With r²SCAN+rVV10//rev-vdW-DF2, we obtain for the step with initial state cyclo[C(C)CCHCHCHCH]* and final state CCHCHCHCHCC* on Ru (10-15) (remark: not checked against measurements) a reaction energy with each species adsorbed separately of 0.33 eV.